Calculated properties

LDA run on Sc3Ta2NbC6, (010) film, about 14 Å thick ({11-20} on the underlying hexagonal axes), with Hf for the outermost Sc finished: work function Φ = 3.96 eV